{"compound": "4H-SiC", "system": "nearest-neighbor Si(C)–O(i) pair, lowest-energy structure taken separately for each charge", "method": "DD-r²SCAN", "remark": "its two charges lie on unlike sites or axes; not checked against measurements", "(0/−2) transition level above the valence band [eV]": 2.92, "pressure dependence of the (0/-2) level above E_V, d(E_T − E_V)/dP [meV/GPa]": 6, "rate of change with pressure of E_C − E_T for the (0/-2) level [meV/GPa]": -3}
{"compound": "Si2H6 adsorbed on the Si-precovered (13.7 nm⁻²), Co/Si-terminated (100) surface of CoSi", "system": "cell cross-section 1.17 nm^2", "method": "r²SCAN+rVV10//rev-vdW-DF2", "remark": "the same calculation in rev-vdW-DF2 missed its lab check on clean surfaces; an adsorbed state may be short-lived; it may split as it lands; the slab's lower magnetic state isn't used; it binds differently on the clean surface", "coverage-induced change in adsorption energy from the clean surface (positive if weaker) [eV]": 2.27}
{"compound": "clean (10-10)-oriented AlN surface", "system": "reaction GaCl3(g) → GaCl2* + Cl* (dissociative adsorption; GaCl2 goes to the N atom and Cl to the Al atom) at two top atoms that face each other across a trough (bare Al and bare N), periodic surface cell, 1.23 nm²", "method": "r²SCAN+rVV10", "remark": "other bonds change too", "R(Ga-N) in the transition-state geometry, new bond [Å]": 1.96, "R(Cl-Al) in the transition-state geometry, new bond [Å]": 2.22, "transition-state interatomic distance of the Ga–Cl bond broken in the reaction [Å]": 3.51, "lower bound on the imaginary frequency of the transition state [1/cm]": 30}
{"compound": "amorphous HfOF2", "system": "reaction Hf* + F* + HNMe2(g) → Hf(NMe2)* + HF(g) at a top Hf atom (originally bonded to 6 F), 1.39 nm² cell", "method": "ωB97M-V//r²SCAN+rVV10", "remark": "not checked against measurements; one site of one small amorphous model", "energy of reaction for ligand uptake [eV]": 0.73}
{"compound": "non-crystalline Ga-Zn oxide of metal composition Ga:Zn = 1:5", "system": "Zn atom (bonded to 4 O; 3.53 Å from the defect) at an O vacancy holding one H (charge +1; as H on metal; the missing O was bonded to 4 Zn; nearest metals Zn at 1.6 Å, Zn at 2.0 Å, Zn at 2.1 Å, Zn at 2.9 Å and Zn at 3.5 Å)", "method": "LAK on r²SCAN geometries", "remark": "such values missed their lab check; a learned potential made the glass", "zinc-67 quadrupolar coupling C_Q [MHz]": 14.6}
{"compound": "HfO2(-111) (monoclinic, clean surface)", "system": "surface Hf atom (bonded to 6 O, and to Cl of the adsorbate; 1.4 Å below the adsorbate-free surface's top heavy atom; Hf-O 2.10 to 2.19 Å, Hf-adsorbate Cl 2.67 Å) beside the adsorbed product of the step SiCl3* → SiCl2* + Cl* (earlier: Si2Cl6 dissociates at its bond to SiCl3; SiCl3 = trichlorosilyl), adsorbate coverage of 0.76 per nm²", "method": "HSE06 ΔSCF on r²SCAN+rVV10 geometries", "remark": "its lab check passed, but had no case like this; its calibration, in a metal, may not carry over; the product may have lower forms; less sure for a transition metal in a compound", "Hf 4f7/2 core ionization energy (relative to the vacuum level of the surface with no adsorbate, calibrated using one experimental peak) [eV]": 22.04}
{"compound": "H-terminated InN(0001) apart from the reaction site", "system": "reaction Ga(CH3)3(g) + NH2* → NH(Ga(CH3)2)* + CH4(g) (exchange with a surface group; the two bonds swap partners) at a surface In atom, 0.75 ML H coverage, H on an adjacent In, 1.30 nm² surface cell", "method": "HSE06-D3(BJ)//r²SCAN+rVV10", "remark": "not checked against measurements; other bonds change too; the surface rearranged as it relaxed", "reaction energy after desorption of the gaseous product, relative to the separated reactants [eV]": -0.84, "ΔE_rxn from the separated reactants to the adsorbed products, prior to desorption [eV]": -0.99, "desorption energy of the gas-phase product [eV]": 0.15}
{"compound": "pseudomorphic Al0.25Ga0.75N on GaN(0001)", "system": "interstitial H (charge +1; 2.4 Å into the GaN from the interface at the Ga face (0001) of GaN; nearest its centre are H at 0.0 Å, N at 1.0 Å and Ga at 2.0 Å) in a stack", "method": "PBEsol on HSE06 geometries", "remark": "atoms' shifts narrowly missed their lab check; one small model of the interface; the alloy is an ordered stand-in", "change in initial-state N 1s binding energy caused by the defect at one atom 1.0 Å from its centre [eV]": 0.70, "change in initial-state Ga 2p binding energy caused by the defect at one atom 2.0 Å from its centre [eV]": 1.19, "defect-induced ΔE_B(Ga 2p) (initial state, averaged over 3 atoms 2.4 Å from the defect center) [eV]": 0.36, "defect-induced ΔE_B(N 1s) (initial state, averaged over 2 atoms 2.6 Å from the defect center) [eV]": 0.56, "change in initial-state N 1s binding energy caused by the defect at one atom 2.7 Å from its centre [eV]": 0.55, "defect-induced ΔE_B(N 1s) (initial state, averaged over 2 atoms 3.2 Å from the defect center) [eV]": 0.31}